Simulation summary

Task: estimate the r2SCAN+rVV10 result for H2 adsorbed on a full inhibitor layer of butylphosphonic acid (bound by BuPO3H2 + OH* → PC4H10O3* + H2O; 5.4 per nm²) on amorphous Al₂O₃ film surface with an areal OH density of 7.2/nm² (supercell area of 1.11 nm²) (remark: this method missed its lab check on layers' densities and losses; one patch of a glass that a learned potential made; the reference surface relaxed to a lower form; the slab has a lower form).
Answer: adsorption energy of the intact molecule, negative when bound -0.05 eV

Q: What does one-shot HSE06 on r2SCAN+rVV10 orbitals and geometries give for a vacuum-separated Hf₀.₅Zr₀.₅O₂ (101) slab containing 8 cation planes and constructed from the non-centrosymmetric orthorhombic structure (space group Pca2_1) (polarization along the c axis, alternating Hf/Zr layers, bare surfaces) (remark: not checked against measurements)?
A: The bulk energy difference ΔE, parent phase minus monoclinic (P21/c) phase is 66.1 meV per cation.